At the r2SCAN+rVV10 level, the reaction Si-H + HCl → Si-Cl + H2 of one molecule with one Si-H bond in a-Si:H with 10 at.% H (H12Si108 model) (at one 1.49 Å bond picked for a low transition state, with the attacked Si bonded to H at 1.49, Si at 2.34, Si at 2.36 and Si at 2.37 Å, and the leaving H to 1 Si, at the transition state) (remark: a learned potential made the glass; other bonds change too; the highest of 3 saddles; a higher saddle may lie on the way) shows a partial-Hessian imaginary frequency (remaining host atoms fixed) of 401 1/cm, a distance of the departing hydrogen atom from the attacked silicon atom of 1.89 Å, a distance of the molecule's chlorine atom from the attacked silicon atom of 3.53 Å, a separation of the migrating hydrogen from the molecule-derived chlorine of 3.05 Å and an internuclear distance r between the leaving and transferred H atoms of 0.79 Å.
According to r2SCAN+rVV10, the reaction Si-O + HCl → Si-Cl + H-O of one molecule with one Si-O bond in amorphous-phase Al2SiO5 (TS structure for a 1.63 Å scissile bond chosen as representative, where the attacked silicon has 4 O ligands and the leaving oxygen binds 2 Si at 137° to the bond) (remark: a learned potential made the glass; other bonds change too) has a partial-Hessian imaginary frequency (remaining host atoms fixed) of 128 1/cm, a distance of the departing oxygen atom from the attacked silicon atom of 1.82 Å, a distance of the molecule's chlorine atom from the attacked silicon atom of 2.42 Å, a separation of the migrating hydrogen from the molecule-derived chlorine of 1.86 Å and an O(leaving)–H(transferred) distance of 1.02 Å.
At the r2SCAN+rVV10 level, the reaction Si-H + H2 → Si-H + H2 of one molecule with one Si-H bond in silicon-rich amorphous SiN:H network in which H makes up 13% of the atoms (Si52N56H16 cell) (at one 1.49 Å bond picked as typical, with the attacked Si bonded to 1 H, 1 N and 2 Si, and the leaving H to 1 Si, at the transition state) (remark: the glass is a bond-switching model; other bonds change too) shows a partial-Hessian imaginary frequency (remaining host atoms fixed) of 1307 1/cm, a distance of the departing hydrogen atom from the attacked silicon atom of 1.80 Å, a Si–H distance (attacked atom to the molecule's attacking atom) of 1.60 Å, an internuclear distance r between the attacking and transferred H atoms of the molecule of 1.11 Å and an internuclear distance r between the leaving and transferred H atoms of 1.01 Å.
At the r2SCAN+rVV10 level, the reaction Ge-Se + HF → Ge-F + H-Se of one molecule with one Ge-Se bond in amorphous-phase GeSe (at the TS of a reactive Ge–Se bond of 2.4 Å, one chosen for a low product, attacked Ge bound to 4 Se, leaving Se bound to 2 Ge, angle 94° to the bond) (remark: a learned potential made the glass; other bonds change too) shows a partial-Hessian imaginary frequency (remaining host atoms fixed) of 386 1/cm, a distance of the departing selenium atom from the attacked germanium atom of 2.48 Å, a distance of the molecule's fluorine atom from the attacked germanium atom of 2.81 Å, a separation of the migrating hydrogen from the molecule-derived fluorine of 1.45 Å and a Se(leaving)–H(transferred) distance of 1.58 Å.
At the r2SCAN+rVV10 level, the reaction Si-N + HCl → Si-Cl + H-N of one molecule with one Si-N bond in amorphous Si46N32C26H28 (SiCN:H, [H] = 21 at.%) (at one 1.73 Å bond picked as typical, with the attacked Si bonded to 2 N and 2 C, and the leaving N to 3 Si at angles of 121° and 122° to the bond, at the transition state) (remark: the glass is a bond-switching model; the attacked bond doesn't fully break) shows a partial-Hessian imaginary frequency (remaining host atoms fixed) of 970 1/cm, a distance of the departing nitrogen atom from the attacked silicon atom of 1.79 Å, a distance of the molecule's chlorine atom from the attacked silicon atom of 3.00 Å, a separation of the migrating hydrogen from the molecule-derived chlorine of 1.56 Å and a N(leaving)–H(transferred) distance of 1.41 Å.
According to r2SCAN+rVV10, the reaction La-O + NH3 → La-NH2 + H-O of one molecule with one La-O bond in amorphous-phase La2Hf2O7 (at one 2.41 Å bond picked for a low transition state and for a low product, with the attacked La bonded to 6 O, and the leaving O to 1 Hf and 2 La at angles of 86° and 117° to the bond, at the transition state) (remark: a learned potential made the glass; other bonds change too) has a partial-Hessian imaginary frequency (remaining host atoms fixed) of 701 1/cm, a distance of the departing oxygen atom from the attacked lanthanum atom of 2.71 Å, a distance of the molecule's nitrogen atom from the attacked lanthanum atom of 2.85 Å, a separation of the migrating hydrogen from the molecule-derived nitrogen of 1.24 Å and an O(leaving)–H(transferred) distance of 1.25 Å.
According to r2SCAN+rVV10, the reaction Si-O + HCl → Si-Cl + H-O of one molecule with one Si-O bond in borophosphosilicate glass with three B and two P to 14 Si (modelled as Si28B6P4O75) (at one 1.61 Å bond picked for a low transition state, with the attacked Si bonded to 4 O, and the leaving O to 2 Si at an angle of 140° to the bond, at the transition state) (remark: the glass is a bond-switching model; the highest of 2 saddles; the attacked bond doesn't fully break) has a partial-Hessian imaginary frequency (remaining host atoms fixed) of 432 1/cm, a distance of the departing oxygen atom from the attacked silicon atom of 1.75 Å, a distance of the molecule's chlorine atom from the attacked silicon atom of 3.17 Å, a separation of the migrating hydrogen from the molecule-derived chlorine of 2.38 Å and an O(leaving)–H(transferred) distance of 1.00 Å.
According to r2SCAN+rVV10, the reaction Si-CH3 + HBr → Si-Br + CH4 of one molecule with one Si-CH3 bond in carbon-doped oxide (SiCOH) with one CH3 for every three Si (amorphous Si30C10O55H30 model) (at the saddle point for cleavage of one 1.84 Å bond selected for a low-lying TS, attacked Si coordinated to 3 O and 1 C, departing C to 3 H and 1 Si at 111°, 111° and 111° relative to that bond) (remark: the glass is a bond-switching model) has a partial-Hessian imaginary frequency (remaining host atoms fixed) of 181 1/cm, a distance of the departing carbon atom from the attacked silicon atom of 2.31 Å, a distance of the molecule's bromine atom from the attacked silicon atom of 3.01 Å, a separation of the migrating hydrogen from the molecule-derived bromine of 2.15 Å and a C(leaving)–H(transferred) distance of 1.18 Å.